First-principles data

Bi5AsSb2Se4Te8 [Pm]
functional: DFT (LDA)
remark: doubtful: it includes the strain energy of another functional's geometry
mixing enthalpy with respect to R3m Bi$_3$SbSe$_2$Te$_4$ and R3m As$_3$SbSe$_2$Te$_4$: 10.51 meV atom⁻¹